AsH<sub>3</sub> on dehydrated amorphous SiO<sub>2</sub> with strained, exposed Si and 1.4 free OH/nm², non-dissociative adsorption, θ = 0.69 nm⁻² by r²SCAN+rVV10 (remark: one small patch, and a learned potential made the glass; the surface is metastable, as it has a lower form) → shortest bond from adsorbate As to surface Si 2.51 Å, maximum adsorption-induced As–H bond length change -0.020 Å